Within PBEsol, the (100) face of MnGaAl2 in #139 (d_slab = 5.6 Å) is found to have an E_surf of 1.57 J/m^2.
Within HSE06, the (101) face of Zr5Ga3 in #140 (d_slab = 11.9 Å) (remark: doubtful: it includes the strain energy of another functional's geometry) is found to have an E_surf of 1.77 J/m^2.
The (11-20) surface of MgPt2Zn2Ga2 in R-3m (6.5 Å film) was studied in PBEsol, where its E_surf equals 1.17 J/m^2.
Within r2SCAN+rVV10, the (100) face of La2TaN3O in #71 (d_slab = 5.9 Å) is found to have an E_surf of 1.77 J/m^2.
Within LDA, the (001) face of ScPd4As2 in #136 (d_slab = 8.0 Å) (remark: doubtful: it includes the strain energy of another functional's geometry) is found to have an E_surf of 1.53 J/m^2.
The (100) surface of SrRuPF in P4/nmm (10.0 Å film) was studied in rev-vdW-DF2 (remark: doubtful: it includes the strain energy of another functional's geometry), where its E_surf equals 1.38 J/m^2.
Within EAM (force field), the (11-20) face of Pt2NiAg in #166 (d_slab = 5.5 Å) is found to have an E_surf of 2.14 J/m^2.
Within PET-OMat-S (machine-learned potential), the (100) surface of CrPd8 in I4/mmm (4.1 Å film) (remark: not the ground state) is found to have an E_surf of 1.64 J/m^2.
In the lab, Co (Fm-3m) shows a mean surface energy of 2.282 J/m² (high temperature, near melting point). The (111) face of beta-Co (d_slab = 6.0 Å) was studied in PBEsol+SOC, where its E_surf equals 2.53 J/m^2.
Within r2SCAN+SOC, the (110) face of V2Ir3Zn in #123 (d_slab = 7.9 Å) is found to have an E_surf of 2.80 J/m^2.
The (100) face of VRh8 in #139 (d_slab = 8.0 Å) was studied in WC (remark: doubtful: it includes the strain energy of another functional's geometry), where its E_surf equals 2.91 J/m^2.
The (100) face of Hf4NiGe in #97 (d_slab = 6.5 Å) was studied in HSE06 (remark: doubtful: it includes the strain energy of another functional's geometry), where its E_surf equals 2.22 J/m^2.
The (10-10) face of CaCdPb in #189 (d_slab = 6.7 Å) was studied in r2SCAN, where its E_surf equals 0.84 J/m^2.
Within r2SCAN+SOC, the (001) surface of Pt4Sn in Imma (7.3 Å film) (remark: doubtful: it includes the strain energy of another functional's geometry) is found to have an E_surf of 1.75 J/m^2.
The (100) face of CdHg3ZnSe5 in #44 (d_slab = 8.5 Å) was studied in r2SCAN, where its E_surf equals 0.24 J/m^2.
The (110) face of In5S7 in #12 (d_slab = 10.8 Å) was studied in r2SCAN+SOC (remark: doubtful: it includes the strain energy of another functional's geometry), where its E_surf equals 0.40 J/m^2.
Within LDA, the (100) face of Sc4SbTe3 in #139 (d_slab = 5.8 Å) (remark: doubtful: it includes the strain energy of another functional's geometry) is found to have an E_surf of 0.53 J/m^2.
The (110) surface of Cs2KNiF6 in Fm-3m (12.5 Å film) was studied in CHGNet 0.3.0 (machine-learned potential), where its E_surf equals 0.32 J/m^2.
Within LDA, the (010) surface of Na2ZnPH in P21/m (9.9 Å film) (remark: doubtful: it includes the strain energy of another functional's geometry) is found to have an E_surf of 0.66 J/m^2.
Within r2SCAN, the (100) face of TiSi in #65 (d_slab = 5.4 Å) is found to have an E_surf of 1.65 J/m^2.
Within LDA, the (001) face of TiCuSb in #139 (d_slab = 20.1 Å) (remark: doubtful: it includes the strain energy of another functional's geometry) is found to have an E_surf of 1.03 J/m^2.
Within PET-OMAD-S+D3(BJ) (machine-learned potential), the (100) face of ordered CdS0.6Se0.4 in #44 (d_slab = 8.4 Å) is found to have an E_surf of 0.60 J/m^2.
The (010) face of BaMnF4 in #36 (d_slab = 7.5 Å) was studied in SevenNet-0 (machine-learned potential) (remark: not the ground state), where its E_surf equals 0.32 J/m^2.
The (001) face of Pd2In in #62 (d_slab = 4.1 Å) was studied in r2SCAN+rVV10 (remark: doubtful: it includes the strain energy of another functional's geometry), where its E_surf equals 1.62 J/m^2.
Within r2SCAN, the (100) face of Pt8Ge in #139 (d_slab = 12.4 Å) is found to have an E_surf of 1.56 J/m^2.
The (100) surface of Cd5S2Se3 in C2 (4.7 Å film) was studied in r2SCAN+rVV10, where its E_surf equals 0.71 J/m^2.
The (100) face of HfSnSe2Te2 in #12 (d_slab = 12.5 Å) was studied in PBEsol, where its E_surf equals 0.07 J/m^2.
The (11-20) face of AgInTe2 in #156 (d_slab = 9.1 Å) was studied in r2SCAN (remark: doubtful: it includes the strain energy of another functional's geometry), where its E_surf equals 0.15 J/m^2.
The (10-10) surface of Mg5Zn in R32 (4.6 Å film) was studied in HISS (remark: doubtful: it includes the strain energy of another functional's geometry), where its E_surf equals 0.81 J/m^2.
Within HISS, the (11-20) face of Hf4Sb2AsP in #164 (d_slab = 3.8 Å) (remark: doubtful: it includes the strain energy of another functional's geometry) is found to have an E_surf of 1.08 J/m^2.
Within vdW-DF-C09, the (001) surface of Ir2Ni in I4/mmm (16.2 Å film) (remark: doubtful: it includes the strain energy of another functional's geometry) is found to have an E_surf of 3.91 J/m^2.
Within PET-MAD-S 1.6 (machine-learned potential), the (100) surface of Pt4CuGa in C2/m (16.5 Å film) is found to have an E_surf of 1.66 J/m^2.